formula, space group, functional, undoped thermopower S at 900 K with relaxation time inversely proportional to the DOS [μV K⁻¹]
Ba3Bi2TeO9, "P-3c1, #165", r2SCAN with spin–orbit coupling, -936
Cu2ZnTiS4, I-42m, HSE06 with spin–orbit coupling, -641